Pd$_{Ge}$ in ordered GeSe$_{0.75}$S$_{0.25}$ [P$\bar{1}$, No. 2] (chemically ordered alloy, 2i lattice site, coordination shell of 1 S and 2 Se with mean radius 2.53 Å) was studied in r²SCAN+rVV10, where its minimum Pd–S interatomic distance in charge state 0 equals 2.44 Å, its displacement of Pd from the lattice site in charge state 0 equals 1.32 Å, its minimum Pd–S interatomic distance in charge state -1 equals 2.47 Å, its displacement of Pd from the lattice site in charge state -1 equals 1.33 Å, its minimum Pd–Ge interatomic distance in charge state -2 equals 2.50 Å and its displacement of Pd from the lattice site in charge state -2 equals 1.03 Å.